Relaxed structures from a DFT study of a Si vacancy near the interface of pseudomorphic Ge on Si(001)

They can include metastable forms and reference structures, such as a clean host or a free molecule. Learned potentials proposed many of the starting structures, and made any amorphous part.

A periodic cell (Ge240Si239, charge -2), relaxed in HSE06:
479
Lattice="12.174 12.174 0 -12.174 12.174 0 0 0 33.8162" pbc="T T T"
Ge -0.606 1.818 0.693
Ge -1.822 5.469 0.691
Ge 1.828 6.685 0.692
Ge -6.693 7.906 0.693
Ge 5.478 7.904 0.69
Ge -3.042 9.122 0.694
Ge 0.61 10.34 0.695
Ge -7.912 11.558 0.694
Ge 4.263 11.558 0.693
Ge -4.261 12.775 0.695
Ge 7.916 12.775 0.691
Ge -0.607 13.994 0.694
Ge -9.129 15.209 0.694
Ge 3.051 15.209 0.69
Ge -5.478 16.427 0.693
Ge 6.702 16.426 0.69
Ge -1.825 17.646 0.693
Ge 1.83 18.863 0.692
Ge -3.044 21.295 0.689
Ge 0.61 22.515 0.693
Ge -1.215 3.645 2.161
Ge 2.436 4.862 2.162
Ge -2.432 7.297 2.16
Ge 1.219 8.514 2.16
Ge -7.303 9.733 2.161
Ge 4.871 9.732 2.159
Ge 8.522 10.949 2.159
Ge -3.651 10.95 2.162
Ge 0.001 12.168 2.162
Ge -8.521 13.385 2.163
Ge 3.654 13.385 2.161
Ge -4.87 14.603 2.162
Ge 7.307 14.602 2.16
Ge -1.217 15.821 2.161
Ge 2.439 17.037 2.158
Ge -6.086 18.255 2.161
Ge 6.091 18.254 2.159
Ge -2.434 19.473 2.16
Ge 1.22 20.69 2.16
Ge 0.001 24.342 2.162
Ge -3.043 3.042 3.624
Ge 0.608 4.259 3.625
Ge 4.261 5.476 3.625
Ge -4.26 6.694 3.624
Ge -0.609 7.911 3.625
Ge -9.13 9.129 3.624
Ge 3.043 9.129 3.624
Ge -5.479 10.346 3.625
Ge 6.695 10.346 3.623
Ge -1.826 11.564 3.625
Ge 10.346 11.563 3.623
Ge -10.349 12.781 3.626
Ge 1.826 12.781 3.624
Ge -6.697 13.999 3.627
Ge 5.479 13.999 3.623
Ge -3.044 15.216 3.625
Ge 0.61 16.433 3.622
Ge 4.263 17.65 3.622
Ge -4.261 18.868 3.624
Ge -0.608 20.086 3.623
Ge 1.215 2.435 5.091
Ge -3.653 4.869 5.089
Ge -0.001 6.086 5.09
Ge 3.652 7.304 5.089
Ge -4.868 8.522 5.09
Ge 7.304 8.521 5.088
Ge -1.217 9.739 5.09
Ge -9.74 10.956 5.089
Ge 2.435 10.957 5.089
Ge -6.088 12.173 5.09
Ge 6.086 12.174 5.089
Ge -2.435 13.391 5.09
Ge 9.737 13.391 5.089
Ge 1.217 14.609 5.088
Ge -7.307 15.826 5.092
Ge 4.87 15.826 5.088
Ge -3.652 17.043 5.089
Ge 0.001 18.26 5.087
Ge 3.653 19.477 5.087
Ge -1.217 21.913 5.088
Ge -0.613 1.831 6.557
Ge 3.038 3.049 6.557
Ge -1.829 5.483 6.555
Ge 1.824 6.7 6.554
Ge -6.697 7.917 6.554
Ge 5.477 7.917 6.553
Ge -3.044 9.137 6.557
Ge 9.129 9.135 6.553
Ge 0.607 10.354 6.556
Ge -7.916 11.569 6.555
Ge 4.259 11.571 6.555
Ge -4.262 12.786 6.555
Ge 7.91 12.789 6.556
Ge -0.61 14.005 6.554
Ge 3.041 15.223 6.553
Ge -5.479 16.438 6.554
Ge 6.693 16.439 6.554
Ge -1.826 17.656 6.553
Ge 1.825 18.874 6.553
Ge 0.607 22.526 6.554
Ge -0.003 0.005 8.02
Ge -1.224 3.659 8.022
Ge 2.426 4.876 8.023
Ge -6.09 6.093 8.02
Ge 6.085 6.092 8.018
Ge -2.439 7.31 8.021
Ge 1.215 8.527 8.019
Ge -7.306 9.744 8.019
Ge 4.868 9.745 8.018
Ge -3.651 10.964 8.024
Ge 8.52 10.963 8.018
Ge -0.001 12.182 8.022
Ge -8.526 13.396 8.02
Ge 3.649 13.4 8.02
Ge -4.871 14.612 8.019
Ge 7.299 14.616 8.022
Ge -1.218 15.832 8.019
Ge 2.433 17.05 8.018
Ge -2.435 19.484 8.017
Ge 1.217 20.701 8.018
Ge -3.052 3.056 9.49
Ge 0.597 4.274 9.491
Ge 4.257 5.486 9.481
Ge -4.267 6.706 9.486
Ge -0.612 7.923 9.485
Ge -9.134 9.141 9.485
Ge 3.04 9.141 9.482
Ge -5.481 10.355 9.484
Ge 6.692 10.359 9.482
Ge -1.826 11.581 9.491
Ge 10.343 11.575 9.485
Ge -10.353 12.792 9.486
Ge 1.823 12.799 9.488
Ge -6.699 14.007 9.483
Ge 5.47 14.017 9.489
Ge -3.045 15.224 9.483
Ge 0.607 16.447 9.485
Ge 4.255 17.665 9.485
Ge -4.262 18.879 9.481
Ge -0.611 20.097 9.484
Ge 1.209 2.446 10.95
Ge 3.647 7.314 10.944
Ge 7.303 8.533 10.945
Ge 2.431 10.969 10.947
Ge -6.091 12.182 10.948
Ge 6.08 12.187 10.946
Ge 9.733 13.403 10.949
Ge -7.31 15.834 10.945
Ge -3.652 17.053 10.944
Ge -1.219 21.924 10.948
Ge -3.665 4.884 10.957
Ge -0.018 6.101 10.959
Ge -4.877 8.532 10.952
Ge -1.22 9.75 10.95
Ge -9.743 10.967 10.951
Ge -2.431 13.41 10.96
Ge 1.218 14.628 10.957
Ge 4.861 15.845 10.957
Ge 0 18.274 10.951
Ge 3.648 19.491 10.952
Ge -0.618 1.841 12.416
Ge 3.038 3.053 12.411
Ge -1.85 5.502 12.43
Ge 1.82 6.709 12.409
Ge -6.704 7.931 12.42
Ge 5.473 7.928 12.406
Ge -3.048 9.142 12.413
Ge 9.127 9.144 12.412
Ge 0.605 10.367 12.413
Ge -7.916 11.577 12.415
Ge 4.254 11.584 12.413
Ge -4.264 12.792 12.412
Ge 7.902 12.801 12.411
Ge -0.606 14.033 12.43
Ge 3.036 15.249 12.43
Ge -5.481 16.447 12.404
Ge 6.68 16.463 12.428
Ge -1.829 17.665 12.411
Ge 1.822 18.891 12.42
Ge 0.604 22.536 12.416
Ge -0.005 0.017 13.879
Ge -1.233 3.67 13.879
Ge 2.428 4.882 13.87
Ge -6.106 6.116 13.903
Ge 6.083 6.101 13.866
Ge -2.473 7.326 13.904
Ge 1.21 8.535 13.871
Ge -7.315 9.754 13.887
Ge 4.862 9.754 13.871
Ge -3.657 10.965 13.876
Ge 8.514 10.975 13.869
Ge 0 12.196 13.879
Ge -8.528 13.403 13.877
Ge 3.647 13.413 13.879
Ge -4.871 14.623 13.867
Ge 7.292 14.629 13.876
Ge -1.202 15.868 13.903
Ge 2.433 17.08 13.903
Ge -2.435 19.49 13.874
Ge 1.217 20.716 13.887
Ge -3.064 3.072 15.343
Ge 0.602 4.27 15.332
Ge 4.258 5.491 15.327
Ge -0.617 7.924 15.331
Ge 3.035 9.148 15.335
Ge -5.481 10.359 15.342
Ge 6.687 10.365 15.332
Ge -1.829 11.579 15.333
Ge 10.335 11.585 15.334
Ge -10.349 12.785 15.345
Ge 1.821 12.817 15.346
Ge -6.694 14.013 15.33
Ge 5.468 14.03 15.344
Ge -3.044 15.231 15.329
Ge -4.266 18.882 15.33
Ge -0.615 20.103 15.342
Ge -4.308 6.748 15.392
Ge -9.139 9.158 15.359
Ge 0.614 16.509 15.39
Ge 4.242 17.711 15.384
Ge 1.212 2.446 16.796
Ge -3.677 4.898 16.817
Ge -0.01 6.096 16.796
Ge 3.643 7.315 16.795
Ge 7.297 8.536 16.794
Ge -1.227 9.747 16.795
Ge -9.746 10.975 16.835
Ge 2.427 10.978 16.801
Ge -6.091 12.186 16.793
Ge 6.08 12.195 16.798
Ge -2.434 13.407 16.798
Ge 9.727 13.414 16.796
Ge 1.221 14.651 16.817
Ge -7.306 15.839 16.791
Ge 4.86 15.86 16.813
Ge -3.65 17.055 16.794
Ge -1.224 21.931 16.793
Ge -4.953 8.569 16.887
Ge 0.038 18.353 16.886
Ge 3.633 19.54 16.875
Si -0.617 1.835 18.198
Si 3.045 3.051 18.195
Si -1.833 5.489 18.208
Si 1.818 6.699 18.2
Si 5.471 7.925 18.198
Si -3.051 9.142 18.204
Si 9.123 9.144 18.196
Si 0.6 10.356 18.201
Si -7.892 11.576 18.219
Si 4.252 11.596 18.206
Si -4.259 12.789 18.196
Si 7.902 12.808 18.206
Si -0.609 14.018 18.205
Si 3.035 15.286 18.232
Si -5.477 16.44 18.197
Si 6.665 16.493 18.233
Si -1.828 17.671 18.202
Si 0.584 22.52 18.219
Si -6.805 8.056 18.361
Si 1.828 19.052 18.36
Si 0.016 0.017 19.536
Si -1.218 3.655 19.546
Si 2.428 4.865 19.543
Si 6.079 6.091 19.547
Si 1.211 8.525 19.548
Si 4.863 9.757 19.548
Si -8.546 13.392 19.536
Si -2.444 19.488 19.549
Si -6.139 6.158 19.589
Si -2.446 7.312 19.556
Si -3.649 10.963 19.551
Si 8.523 10.974 19.55
Si 0.001 12.185 19.552
Si 3.647 13.434 19.557
Si -4.877 14.609 19.551
Si 7.289 14.644 19.556
Si -1.216 15.844 19.556
Si 2.434 17.134 19.59
Si -7.514 9.874 19.799
Si 1.303 20.931 19.799
Si -3.042 3.043 20.907
Si 0.638 4.161 20.904
Si 4.257 5.464 20.901
Si -4.274 6.713 20.918
Si -0.602 7.88 20.907
Si 3.041 9.13 20.903
Si -5.484 10.365 20.89
Si 6.69 10.371 20.903
Si -1.82 11.558 20.906
Si 10.368 11.551 20.897
Si -10.246 12.474 20.886
Si 1.827 12.795 20.908
Si -6.703 13.97 20.896
Si 5.459 14.068 20.92
Si -3.044 15.217 20.903
Si 0.608 16.463 20.917
Si -4.269 18.876 20.902
Si -0.617 20.109 20.888
Si 4.197 17.847 20.984
Si -9.442 10.063 21.595
Si 1.279 2.245 22.184
Si 0.018 6.022 22.242
Si 9.75 13.376 22.245
Si -7.305 15.8 22.246
Si -3.655 4.871 22.256
Si 3.649 7.293 22.253
Si -4.893 8.537 22.267
Si 7.296 8.531 22.256
Si -1.214 9.718 22.258
Si 2.435 10.959 22.258
Si -6.079 12.154 22.275
Si 6.078 12.209 22.254
Si -2.429 13.387 22.26
Si 1.22 14.624 22.261
Si 4.838 15.928 22.26
Si -3.653 17.045 22.259
Si 0.007 18.293 22.267
Si 3.547 19.795 22.278
Si -1.214 21.897 22.273
Si -7.996 11.34 23.376
Si 0.808 22.393 23.375
Si -0.561 1.759 23.575
Si -1.813 5.447 23.606
Si 1.83 6.657 23.604
Si -6.715 7.896 23.626
Si 5.475 7.903 23.608
Si -3.047 9.115 23.61
Si 9.125 9.125 23.61
Si 0.612 10.332 23.612
Si 4.265 11.564 23.612
Si -4.253 12.775 23.612
Si 7.922 12.776 23.606
Si -0.603 13.998 23.613
Si -9.131 15.132 23.575
Si 3.049 15.224 23.618
Si -5.481 16.418 23.605
Si 6.695 16.434 23.616
Si -1.82 17.653 23.609
Si 1.851 18.87 23.626
Si -8.522 13.222 24.82
Si 0.099 24.214 24.819
Si -1.189 3.598 24.934
Si 2.442 4.806 24.934
Si -6.079 6.079 24.97
Si -2.425 7.282 24.959
Si 1.224 8.495 24.959
Si -7.283 9.739 24.951
Si 4.875 9.731 24.964
Si -3.645 10.945 24.969
Si 8.528 10.945 24.962
Si 0.005 12.164 24.967
Si 3.658 13.389 24.965
Si -4.869 14.591 24.965
Si 7.31 14.599 24.959
Si -1.219 15.822 24.968
Si 2.432 17.037 24.973
Si -6.088 18.244 24.96
Si -2.438 19.472 24.969
Si 1.199 20.685 24.951
Si 10.42 11.522 26.242
Si -10.33 12.725 26.249
Si -6.729 13.919 26.243
Si 0.618 4.228 26.304
Si 4.256 5.439 26.302
Si -4.249 6.675 26.322
Si -0.603 7.894 26.318
Si 3.048 9.111 26.317
Si -5.473 10.331 26.323
Si 6.703 10.338 26.322
Si -1.82 11.553 26.324
Si 1.832 12.773 26.322
Si 5.487 13.99 26.321
Si -3.045 15.206 26.323
Si 9.153 15.19 26.302
Si 0.609 16.423 26.327
Si 4.266 17.64 26.323
Si -4.263 18.855 26.32
Si -0.607 20.075 26.323
Si 3.049 21.286 26.291
Si 1.234 2.382 27.629
Si 9.78 13.346 27.625
Si -7.311 15.762 27.627
Si -3.633 4.844 27.667
Si 0.009 6.059 27.665
Si 3.655 7.274 27.664
Si -4.859 8.505 27.676
Si 7.305 8.508 27.676
Si -1.21 9.723 27.677
Si -9.732 10.931 27.654
Si 2.441 10.941 27.674
Si -6.082 12.157 27.668
Si 6.094 12.162 27.677
Si -2.431 13.38 27.68
Si 1.219 14.596 27.682
Si 4.876 15.815 27.678
Si -3.653 17.029 27.679
Si -0.002 18.249 27.68
Si 3.654 19.473 27.668
Si -1.214 21.899 27.668
Si -0.591 1.799 29.006
Si -1.814 5.458 29.029
Si 1.83 6.674 29.027
Si -6.691 7.898 29.028
Si 5.477 7.892 29.026
Si -3.037 9.114 29.035
Si 0.615 10.333 29.034
Si -7.912 11.546 29.021
Si 4.267 11.551 29.033
Si -4.262 12.771 29.031
Si 7.944 12.761 29.005
Si -0.606 13.986 29.039
Si -9.13 15.183 29.006
Si 3.049 15.205 29.035
Si -5.492 16.398 29.007
Si 6.71 16.418 29.027
Si -1.826 17.639 29.037
Si 1.831 18.858 29.03
Si -3.04 21.295 29.029
Si 0.617 22.507 29.021
Si -1.203 3.625 30.374
Si 2.44 4.84 30.373
Si -2.426 7.286 30.389
Si 1.223 8.503 30.387
Si -7.3 9.725 30.386
Si 4.871 9.721 30.387
Si -3.65 10.944 30.389
Si 8.526 10.944 30.387
Si 0.003 12.16 30.394
Si -8.518 13.371 30.382
Si 3.657 13.378 30.392
Si -4.869 14.595 30.389
Si 7.325 14.586 30.373
Si -1.216 15.814 30.395
Si 2.439 17.033 30.39
Si -6.091 18.231 30.374
Si 6.096 18.246 30.385
Si -2.433 19.468 30.389
Si 1.22 20.684 30.387
Si 0.007 24.33 30.381
Si 0.616 4.242 31.741
Si 4.26 5.459 31.74
Si -4.255 6.683 31.747
Si -0.603 7.899 31.75
Si 3.046 9.116 31.749
Si -5.477 10.336 31.748
Si 6.698 10.336 31.745
Si 10.354 11.554 31.744
Si -10.344 12.769 31.745
Si -6.696 13.986 31.746
Si 5.493 13.985 31.739
Si 9.143 15.202 31.74
Si 4.269 17.64 31.746
Si -4.265 18.852 31.738
Si -0.606 20.077 31.748
Si 3.047 21.293 31.747
Si -1.825 11.553 31.751
Si 1.83 12.771 31.752
Si -3.044 15.207 31.751
Si 0.613 16.425 31.751
Si 1.222 2.421 33.101
Si -3.644 4.855 33.097
Si 0.006 6.07 33.098
Si 3.654 7.288 33.098
Si -4.865 8.511 33.102
Si 7.304 8.506 33.096
Si -1.215 9.727 33.103
Si -9.736 10.945 33.102
Si 2.437 10.944 33.104
Si -6.085 12.163 33.103
Si 6.09 12.162 33.101
Si -2.434 13.381 33.105
Si 9.745 13.379 33.1
Si 1.221 14.599 33.105
Si -7.303 15.813 33.101
Si 4.88 15.812 33.096
Si -3.651 17.034 33.102
Si 0.003 18.253 33.103
Si 3.657 19.467 33.1
Si -1.215 21.904 33.102
